| crystal | space group | case | method | work function Φ [eV] | experiment |
|---|---|---|---|---|---|
| InPd2Sr | P6_3/mmc | (11-24)-oriented surface | r2SCAN meta-GGA | 3.44 | - |
| LaNi4Si | Cmmm | (131) surface, no spin | r2SCAN meta-GGA | 3.69 | - |
| CoZrPa | Fddd | (100)-oriented surface, NSP calculation | r2SCAN meta-GGA | 3.63 | - |
| V2TaC | Cmcm | (021)-oriented surface | r2SCAN+rVV10 | 4.45 | - |
| B20 NiSi | P213 | (100) surface, no spin | r2SCAN meta-GGA | 4.74 | NiSi (Pnma): work function = 4.84 eV |
| AuCo2Te4 | C2/m | (103)-oriented surface, NSP calculation | r2SCAN+rVV10 | 4.72 | - |
| Li8Ag5 | I-43m | (100) surface | r2SCAN meta-GGA | 3.11 | - |
| BeCo2 | I4/mmm | (105)-oriented surface | r2SCAN meta-GGA | 4.67 | - |
| InMg3 | R-3m | (20-25)-oriented surface | r2SCAN+rVV10 | 3.85 | - |
| PdBaGe3 | I4mm | (100)-oriented surface | r2SCAN meta-GGA | 3.56 | - |
| W2Hf | I4/mmm | (103)-oriented surface | r2SCAN meta-GGA | 4.78 | - |
| Ni2SmP2 | I4/mmm | (103)-oriented surface, NSP calculation | r2SCAN meta-GGA | 3.80 | - |
| Al6HfLi | P4/mmm | (113)-oriented surface | r2SCAN meta-GGA | 4.24 | - |
| C11b CuHf2 | - | (105)-oriented surface | r2SCAN meta-GGA | 3.91 | - |
| PdSrSi | P2_13 | (110)-oriented surface | r2SCAN meta-GGA | 2.53 | - |
| W3Sm2Si4 | P2_1/c | (011)-oriented surface | r2SCAN meta-GGA | 3.40 | - |
| IrMnY | Imma | (001)-oriented surface | r2SCAN meta-GGA | 3.41 | - |
| Sc2GaAs | Cmcm | (111) surface | r2SCAN+rVV10 | 4.07 | - |
| Al5IrSc | P4/mmm | (113)-oriented surface | r2SCAN meta-GGA | 4.31 | - |
| Sc7As2Te2 | Imm2 | (010) surface | r2SCAN+rVV10 | 3.92 | - |
| rock-salt BiLa | - | (100)-oriented surface | r2SCAN meta-GGA | 3.77 | - |
| Au4Cu3 | I4/mmm | (107)-oriented surface | r2SCAN meta-GGA | 4.99 | - |
| Ti6O | P-31m | (0001) surface | r2SCAN meta-GGA | 4.30 | - |
| Ag3P2O7 | Imma | (101) surface | r2SCAN meta-GGA | 6.14 | - |